Calculated properties

With DFT-PBEsol, we obtain for MgZnO2 (Ima2) (+2.25% uniaxial strain along [010]) a hole mass (harmonic mean over directions) of 0.760 m_e, an energy relative to the unstrained cell of 1.963 meV/atom and a uniaxial stress, positive in tension of 2.389 GPa.